| compound | symmetry | functional | remark | result |
|---|---|---|---|---|
| NaCaNbS4 | Pnma | r2SCAN+rVV10 with independent particles and HSE06's gap, where absorption reaches 1 per μm | by direct transitions alone, 0.10 eV above the indirect gap | photon energy at α = 1 × 10⁴ cm⁻¹ 3.27 eV |
| LaMg2Si2 | P4/mmm, no. 123 | DFT-r2SCAN | - | density 3.73 g/cm3; decomposition energy ΔEd (compound minus competing phases) -26 meV per atom; cohesive energy 3.86 eV/atom; density of states at the Fermi level 0.30 per eV per atom |
| TaTe3 | P21/m, no. 11 | optB86b-vdW | - | formation energy from the elements -0.23 eV/atom |
| Sn5P3F2 | R-3m, no. 166 | DFT-r2SCAN | - | atomic volume 22.5 A^3/atom |
| ZrSnSe4 | Cmc21, no. 36 | r2SCAN+rVV10 | without LO-TO splitting | ω_max(Γ) 301 1/cm |
| Cs4MgBr6 | R-3c, no. 167 | DFT-r2SCAN | - | atomic volume 41.1 A^3/atom |
| LiLaSnS4 | Ama2, no. 40 | at 0 K, r2SCAN+rVV10 | - | maximum clamped Pockels coefficient r^S 4.75 pm/V; largest n³r at constant strain 66.3 pm/V; constant-strain n³r normalised by the permittivity along the field for the most favourable direction 4.83 pm/V |
| YCoSi2 | Cmcm, no. 63 | DFT-PBEsol | - | clean-limit coherence length 480 nm; twice the first moment of the Eliashberg function α²F(ω) 290 meV²; superconducting gap variation over the Fermi surface 49 %; London penetration depth λL in the clean limit 52 nm; logarithmically averaged phonon energy ħω_log 19.1 meV |